Simulation summary

According to AM05, Ba2FeBiO6 (space group Fm-3m) (remark: not the ground state) has an average DOS within approximately ±0.2 eV of the Fermi level of 0.175 states/eV per atom, a spin polarization near E_F of -85.39 % and a largest on-site spin moment of 2.461 μB.
According to DFT (LDA), RuPdAs (space group F-43m) (on the lattice of RuPdP) has an average DOS within approximately ±0.2 eV of the Fermi level of 0.378 states/eV per atom and a mean Fermi velocity ⟨v_F⟩ of 7.396 10⁵ m/s.
At the r²SCAN+D3(BJ) level, indium monobismuthide (InBi) (space group P4/nmm) (-1.2% (100) biaxial strain) (remark: doubtful) shows an average DOS within approximately ±0.2 eV of the Fermi level of 0.237 states/eV per atom and a mean Fermi velocity ⟨v_F⟩ of 6.184 10⁵ m/s.
At the GAM level, ZrZnPbAl (space group Pmmm) (-0.8% biaxial strain in the (001) plane) shows an average DOS within approximately ±0.2 eV of the Fermi level of 0.443 states/eV per atom, a total energy per atom referenced to zero strain of 1.215 meV atom⁻¹ and a mean in-plane stress σ_∥ (positive = tensile) of -1.157 GPa.
According to r²SCAN+rVV10, MnCoLiAu6 (space group Cm) has an average DOS within approximately ±0.2 eV of the Fermi level of 0.330 states/eV per atom, a spin polarization near E_F of -21.95 % and a largest on-site spin moment of 4.351 μB.
At the DFT (LDA) level, L21 MnCo2Sn shows an average DOS within approximately ±0.2 eV of the Fermi level of 0.323 states/eV per atom, a mean Fermi velocity ⟨v_F⟩ of 5.305 10⁵ m/s, a spin polarization near E_F of 78.64 %, a largest on-site spin moment of 3.058 μB, an E_MCA (positive: easy axis, negative: easy plane) of 0.000 meV atom⁻¹ and a MAE per unit volume (positive for easy-axis anisotropy) of 0.000 MJ/m³. As measured, it has an ordered moment of 4 μB (L2_1, for Mn).
At the rev-vdW-DF2 level, Ti3S3SeTe2 (space group Cm) shows an average DOS within approximately ±0.2 eV of the Fermi level of 0.351 states/eV per atom.
At the HISS level, BaIrCu2 (space group R-3m) (on the lattice of BaNiCu2) shows an average DOS within approximately ±0.2 eV of the Fermi level of 0.336 states/eV per atom and a mean Fermi velocity ⟨v_F⟩ of 6.321 10⁵ m/s.
According to DFT-PBEsol, Cd2SSe (space group P4/mmm) has an average DOS within approximately ±0.2 eV of the Fermi level of 0.191 states/eV per atom and a mean Fermi velocity ⟨v_F⟩ of 3.418 10⁵ m/s.
At the DFT-r2SCAN level, Ca5Pt4 (space group C2/m) (+2.25% (001) biaxial strain, out-of-plane dimension fixed) (remark: doubtful: the k-mesh, or the interpolation on it, may be too coarse) shows an average DOS within approximately ±0.2 eV of the Fermi level of 0.264 states/eV per atom.
According to DFT-r2SCAN, Zr5Cu2Zn (space group I4/mmm) has an average DOS within approximately ±0.2 eV of the Fermi level of 0.910 states/eV per atom.
At the HISS level, A15 V3Co shows an average DOS within approximately ±0.2 eV of the Fermi level of 0.256 states/eV per atom.
According to DFT (LDA), Pb2SeS (space group P-4m2) (at the lattice parameters of Hg2SeS) has an average DOS within approximately ±0.2 eV of the Fermi level of 0.309 states/eV per atom and a mean Fermi velocity ⟨v_F⟩ of 4.987 10⁵ m/s.
According to DFT-r2SCAN, La2CoAg (space group P21/m) (-0.75% uniaxial strain along [010]) has an average DOS within approximately ±0.2 eV of the Fermi level of 0.706 states/eV per atom.
According to DFT-PBEsol, Ba2PtO2F2 (space group I4/mmm) (-3.6% (110) biaxial strain) has an average DOS within approximately ±0.2 eV of the Fermi level of 0.412 states/eV per atom, a total energy per atom referenced to zero strain of 21.66 meV atom⁻¹ and a mean in-plane stress σ_∥ (positive = tensile) of -5.584 GPa.
At the HSEsol level, AgIn4 (space group R-3m) shows an average DOS within approximately ±0.2 eV of the Fermi level of 0.375 states/eV per atom.